* aqueous conversion of [Ce(C2O4)(H2O)6]⁺ (dodecahedral, doublet, ligand bound by 2 carboxyl O) to [Ce(C2O4)(H2O)7]⁺ (capped square antiprismatic, doublet, ligand bound by 2 carboxyl O), balanced by liquid water; ligand, in any protonation state: oxalate: PBE0-D3(BJ)/SMD//B3LYP-D4 with no outer waters (remark: not checked against measurements) standard Gibbs free energy change at 25 °C 6.7 kJ/mol
* aqueous conversion of [Hf(C5H7O2)(OH)3(H2O)] (octahedral, singlet, ligand bound by 2 carbonyl O) to [Hf(C5H7O2)(OH)3(H2O)2] (capped octahedral, singlet, ligand bound by 2 carbonyl O), balanced by liquid water; ligand, in any protonation state: acetylacetonate: ωB97M-V/SMD//B3LYP-D4 with 12 explicit outer waters and a learned potential's vibrations (remark: not checked against measurements; unsure by about 10 kJ/mol) standard Gibbs free energy change at 25 °C 10.0 kJ/mol
* aqueous conversion of [InCl3(OH)(H2O)2]⁻ (distorted octahedral, singlet) to [InCl3(OH)]⁻ (tetrahedral, singlet), stoichiometry completed with H₂O(l): r2SCAN-D4/SMD//B3LYP-D4 with no outer waters (remark: not checked against measurements) standard Gibbs free energy change at 25 °C -11.0 kJ/mol
* aqueous conversion of [WO2(C3H2O4)(OH)(H2O)]⁻ (distorted octahedral, singlet, ligand bound by 2 carboxyl O) to [WO2(C3H3O4)(OH)2(H2O)]⁻ (octahedral, singlet, ligand bound by 1 carboxyl O, protonated at carboxyl O), balanced by liquid water; ligand, in any protonation state: malonate: ωB97M-V/SMD//B3LYP-D4 with no outer waters (remark: not checked against measurements) standard Gibbs free energy change at 25 °C 16.1 kJ/mol
* the aqueous conversion of [Zr(C2H3O2)2(OH)2(H2O)] (distorted pentagonal bipyramidal, singlet, ligand bound by 4 carboxyl O) to [Zr(C2H3O2)2(OH)2(H2O)3] (pentagonal bipyramidal, singlet, ligand bound by 2 carboxyl O), balanced by liquid water; ligand, in any protonation state: acetate: r2SCAN-D4/SMD//B3LYP-D4 with no outer waters (remark: not checked against measurements) standard Gibbs free energy change at 25 °C 19.2 kJ/mol
* aqueous conversion of [Zr(C2H2O3)(OH)2(H2O)3] (distorted pentagonal bipyramidal, singlet, ligand bound by 1 alcohol O and 1 carboxyl O) to [Zr(C2H2O3)(OH)2(H2O)2] (octahedral, singlet, ligand bound by 1 alcohol O and 1 carboxyl O), balanced by liquid water; ligand, in any protonation state: glycolate: ωB97M-V/SMD//B3LYP-D4 with no outer waters (remark: not checked against measurements) standard Gibbs free energy change at 25 °C -9.6 kJ/mol
* aqueous conversion of [Mg(NH2OH)(H2O)5]²⁺ (octahedral, singlet, ligand bound by 1 O on N, protonated at amine N) to [Mg(NH2OH)(H2O)4]²⁺ (trigonal bipyramidal, singlet, ligand bound by 1 O on N, protonated at amine N), balanced by liquid water; ligand, in any protonation state: hydroxylamine: PBE0-D3(BJ)/SMD//B3LYP-D4 with no outer waters (remark: not checked against measurements) standard Gibbs free energy change at 25 °C 12.6 kJ/mol
* aqueous conversion of [Al(C4H3O6)(H2O)3] (octahedral, singlet, ligand bound by 1 alcohol O and 2 carboxyl O, protonated at alcohol O) to [Al(C4H4O6)(OH)(H2O)2] (octahedral, singlet, ligand bound by 1 alcohol OH and 2 carboxyl O, protonated at alcohol O and coordinated alcohol O), balanced by liquid water; ligand, in any protonation state: L-tartrate: LC-ωPBE-D3(BJ)/SMD//B3LYP-D4 with no outer waters (remark: not checked against measurements) standard Gibbs free energy change at 25 °C 9.6 kJ/mol